HSE06 hybrid DFT run on TaW₂Cr (space group Imm2) finished: density of states within about 0.2 eV of the Fermi level = 0.317 states/eV per atom, mean Fermi velocity = 7.659 10⁵ m/s
PET-OMat-S (machine-learned potential) run on Ca₂PdAu (space group Fm3̄m), biaxially strained by -0.5% in the (110) plane finished: lowest optical phonon at the zone centre (negative if imaginary) = 47.82 cm⁻¹
evGW0@PBEsol run on CsPdO₆Br (space group P312) finished: theoretical band gap = 3.35 eV
DFT (PBEsol) run on LiScSnPbO₆ (space group R3) finished: shear modulus (Hill average) = 60.45 GPa, Young's modulus (Hill average) = 155.0 GPa, elastic constant C11 = 218.4 GPa, elastic constant C12 = 93.83 GPa, elastic constant C13 = 71.57 GPa, elastic constant C33 = 170.6 GPa